Simulation summary

Formula; Space group; Case; Method; Remark; Result
TiO₂; P4₂/mnm; rutile-type structure, in tension along [110], other stresses relaxed; PBEsol; "the same calculation in r2SCAN missed its lab check; in r2SCAN an instability sets in before the peak"; ideal tensile strength (ITS, first local maximum in true stress) 28.9 GPa
hydroxylated bixbyite In2O3(111), with 3.4 bridging OH per nm²; -; "O atom (in C2H6InO3; bonded to C and O) of the adsorbed product of the step O-InMe2* + O3 → O-InMe(CH2-OOOH)* (earlier: InMe3 binds at O-H and loses Me as CH4), coverage 0.56 per nm²"; HSE06 ΔSCF on r2SCAN+rVV10 geometries; "its lab check passed, but had no case like this; the product may have lower forms; less sure, as electrons probably drifted into a level that the hole pulls down"; "EB(O 1s) (adsorbate-free surface E_vac = 0, calibrated to one experimental line) 538.11 eV; O 1s binding energy shift relative to the substrate peak 4.29 eV"
amorphous In-Ga-Zn-O (In:Ga:Zn = 1:3:6); -; "Zn atom (neighbours O at 1.93, 1.98 and 2.04 Å; nearest metal Zn at 2.80 Å; 1.58 Å from the defect) at an O vacancy with one H 2.4 Å away (charge 0; as H on metal; the missing O was bonded to 1 Ga and 2 Zn; the metals nearest to the vacant site are Zn at 1.6 Å, Ga at 1.8 Å, Ga at 2.7 Å, Zn at 2.9 Å and Zn at 3.4 Å)"; LAK on r2SCAN geometries; "not checked against measurements; a learned potential made the glass; the isotropic part lacks core polarization; this form is never the stable one in HSE06"; "zinc-67 isotropic hyperfine constant 306 MHz; principal value of A(⁶⁷Zn) with the smallest magnitude 295 MHz; principal ⁶⁷Zn HFCC (middle in magnitude) 295 MHz; largest-magnitude ⁶⁷Zn A-tensor principal component 328 MHz"
atomic H adsorbed on Si-terminated CoSi2(111) precovered with 9.9 Cl per nm²; -; 1.12 nm² cell; rev-vdW-DF2; "the surface itself rearranges; the layer has a lower arrangement that the search missed; may include a further rebuilding of the surface"; "minimum adsorbate–surface H–Co distance 1.52 Å; minimum adsorbate–surface H–Si distance 1.76 Å"
solid Hf(C11H19O4)2(NMe2)2 (C11H19O4 has SMILES CC(C)(C)OC(=O)C=C([O-])OC(C)(C)C); -; molecular crystal, space group P-1, 4 formula units per primitive cell, hypothetical packing copied from the Ti analogue; r2SCAN+rVV10//rev-vdW-DF2; the same calculation in rev-vdW-DF2 missed its lab check on differences between like compounds; "ΔE_sub (static, no vibrations) 146.6 kJ/mol; enthalpy of sublimation at 298 K, estimated as the static sublimation energy minus 2RT 141.6 kJ/mol"
clean Ir(111) surface; -; "band of the skeletal bend at N bonded to two C and two Ir (mixed with the skeletal bend at Ir bonded to 9 Ir and N; the 3rd highest in wavenumber of 3 such; one mode per cell) at the reacting site after the step Ti(NMe2)4 → Ti(NMe2)3* + NMe2*, 1.0 nm² cell"; r2SCAN+rVV10; "such values missed their lab check in r2SCAN+rVV10; the product may have lower forms"; "harmonic normal-mode frequency 332 cm⁻¹; harmonic freq. (deuterated, H → D) 299 cm⁻¹"
initially bare α-quartz SiO2(0001), closed by siloxane bridges, after replacing 2.8 O per nm² by S; -; reaction O(surface) + 1/2 S2(g) → S(surface) + 1/2 O2(g), 1.44 nm² cell; HSE06//r2SCAN+rVV10; not checked against measurements; mean reaction energy between zero coverage and this coverage 3.05 eV
AFE Pbca HfO₂ containing substitutional N (3.12% of anion sites) and compensating O vacancies (1.56% of O sites); -; clamped to the polar phase's (111) plane at 0% biaxial strain, in its own lowest orientation, Hf32O61N2 cell; r2SCAN+rVV10; not checked against measurements; "smallest of the three pseudocubic lattice parameters 5.000 Å; intermediate-length cell edge in the pseudocubic setting 5.074 Å; longest pseudocubic lattice constant 5.219 Å"
β-Ga2O3; C2/m; Ag on Ga's site, charge -1, spin 1/2, on the Ga site with 6 O at a mean 2.00 Å, about C1 symmetry, nucleus: O with 2 Ga at 1.80 Å and 1 Ag at 2.08 Å, 2.08 Å from the atom with the most spin; HSE06; -; "a_iso(¹⁷O) -79.8 MHz; anisotropic ¹⁷O hyperfine coupling constant b (A∥ = a + 2b) -15.8 MHz; ¹⁷O quadrupolar coupling constant CQ 7.11 MHz; EFG asymmetry parameter η 0.03; local spin population from Voronoi analysis 0.096 electrons; spin-up minus spin-down s occupation in the atom's PAW sphere 0.010 electrons"
gas-phase silylation Rh(Me-amd)(CO)2 + SiH4 → Rh(SiH3)(CO)2 + HMe-amd; -; HMe-amd: N,N'-dimethylacetamidine, Me-amd: N,N'-dimethylacetamidinate; ωB97M-V//ωB97X-D3(BJ); "not checked against measurements; DFT didn't confirm the whole path; the saddle lies below the separated products; part of the path wasn't followed, so the barrier may be higher"; activation enthalpy ΔH‡ at 298 K relative to separated reactants (singlet pathway) 66.1 kJ/mol
amorphous In-Ga-Zn oxide (In:Ga:Zn = 5:1:6); -; "O atom (bonded to 1 Ga and 3 Zn; to 1 Ga and 2 Zn without the defect; 3.43 Å from the defect) at interstitial H (charge -1; as a hydroxyl; nearest metals In at 2.7 Å, Zn at 2.7 Å, Ga at 2.8 Å, Zn at 2.8 Å and Zn at 3.3 Å)"; r2SCAN; "such values missed their lab check; a learned potential made the glass; it may ionize in a larger cell; metals trap two of the electrons, and in HSE06 such forms are almost never as stable as charge +1; the sign means little, as η is near 1"; "¹⁷O NMR quadrupolar coupling parameter C_Q -3.06 MHz; EFG asymmetry parameter η 0.95"
amorphous GeO2; -; reaction Ge-O + HCl → Ge-Cl + H-O of one molecule with one Ge-O bond, at one 1.74 Å bond picked as typical, with the attacked Ge bonded to 4 O, and the leaving O to 2 Ge at an angle of 127° to the bond; rev-vdW-DF2 on r2SCAN+rVV10 geometries; "not checked against measurements; a learned potential made the glass"; ΔE(free molecule + empty glass → pre-reaction complex) -0.40 eV
AlSb; F4̄3m; Sb_Al at the Sb core of the 90° Shockley partial dislocation, Burgers vector 1/6⟨112⟩, line along ⟨110⟩, glide plane (111), core structure: glide set, with the double-period reconstruction, one defect per 17.5 Å of line; HSE06 on r2SCAN geometries; "not checked against measurements; includes the potential of a charged line, which depends on the cell"; "ε(0/-1) − E_VBM,bulk at the core 0.61 eV; ε(-1/-2) − E_VBM,bulk at the core 0.74 eV"
(0001)-oriented hexagonal La₂O₃ with a hydroxylated surface carrying 10.0 OH sites per nm²; -; "surface O atom (bonded to H and 2 La; accepting an H bond from N; 0.1 Å above the adsorbate-free surface's top heavy atom) beside intact adsorbed aniline, coverage 0.83 per nm²"; r2SCAN ΔSCF on r2SCAN+rVV10 geometries; "its lab check passed, but had no case like this; one of several forms of this termination; the surface is metastable, as it has a lower form; the substrate's O line converged slowly; a bond of the surface opens; a little less sure, as it converged slowly"; "O 1s binding energy shift relative to the substrate peak 2.46 eV; final-state contribution to the O 1s core-level shift relative to the substrate peak 1.44 eV"
gas-phase ligand exchange Ru(CH₂CHCH₂)₂(cod) + Al(CH₃)₃ → Ru(CH₂CHCH₂)(CH₃)(cod) + Al(CH₂CHCH₂)(CH₃)₂; -; cod: 1,5-cyclooctadiene; ωB97X-D3(BJ); -; "molar entropy of the transition structure for elementary step 1 of 2 on the singlet PES relative to the separated reactants (298 K, 1 bar) -206.8 J/(mol K); zero-point energy contribution to the transition-state enthalpy relative to the separated reactants (singlet pathway, step 1 of 2) 11.3 kJ/mol"
HfSiO4; I41/amd; N on O's site, net spin 0 μB at charge +5 and 1 μB at charge +4, in a metastable form at charge +4; HISS; "it has rearranged away from the named sites; the same atoms are lower as another defect; an unsure charge correction; such values missed their lab check"; "classical (Franck-Condon) emission energy for radiative electron capture at charge +5 5.11 eV; Franck-Condon photoionization energy for hole release from charge +5 3.10 eV"